First-principles data

At the rev-vdW-DF2 with HSE06 band edges level, a Li interstitial defect (Li$_{i}$) in molybdenite (molybdenum(IV) sulfide) (space group No. 194) (each chemical potential set to the energy per atom of the pure element) (remark: a lower state may be missing; not checked against measurements) shows a formation energy with the Fermi level at midgap of -1.05 eV and a defect charge state q (E$_F$ at midgap) of 1 e. At the r2SCAN with HSE06 band edges level, Se on O's site in monoclinic ZrO2 (space group P21/c) (on the 4e site with 3 Zr + 1 O neighbours at a mean 2.21 Å, with the pure elements as reservoirs) (remark: not checked against measurements) shows a formation energy with the Fermi level at midgap of 6.31 eV and a defect charge state q (E$_F$ at midgap) of 0.00 e.